## Ni2Al3 (P-3m1), D513 structure, in tension along [10-10], other stresses relaxed
DFT (r2SCAN) results
lowest normal-mode frequency of a small supercell at tensile strain ε = 15% (centre-of-mass translations omitted, negative for an unstable mode): 2.62 THz

## CuZn (Pm-3m), in shear on (112) along [-1-11], other stresses relaxed
DFT (r2SCAN) results
lowest phonon frequency on a small supercell's q-grid at shear strain γ = 5.2% (zone-center acoustic modes omitted, negative for an unstable mode): 0.70 THz

## Ti2AlC (P63/mmc), MAX structure, stretched along [0001] with every other stress component held at zero
DFT (r2SCAN) results
lowest normal-mode frequency of a small supercell at tensile strain ε = 17.5% (centre-of-mass translations omitted, negative for an unstable mode): 1.73 THz

## RuSi (Pm-3m), relaxed [100] tensile loading at a fixed hydrostatic pressure of 4 GPa, with the pressurized crystal as the stress and strain reference
DFT (r2SCAN) results
remark: past the first instability in r2SCAN
lowest normal-mode frequency of a small supercell at tensile strain ε = 8.8% (centre-of-mass translations omitted, negative for an unstable mode): -0.47 THz
lowest normal-mode frequency of a small supercell at tensile strain ε = 10% (centre-of-mass translations omitted, negative for an unstable mode): -2.37 THz